DFT results

Q: What does PBEsol give for CsRbAgSb (P21/m)?
A: The formation enthalpy is -0.37 eV atom⁻¹.

Task: estimate the PBEsol result for ZnV2O6 (zinc vanadium oxide) (C2).
Answer: a-axis length 9.785 Å, b 3.600 Å, lattice constant c 6.737 Å, calculated density 3.716 g cm⁻³, ⟨dNN⟩ 1.737 Å and β angle of the conventional unit cell 97.40 °
Experimentally, it has a density of 4.38 g/cm³ (single crystal, X-ray density).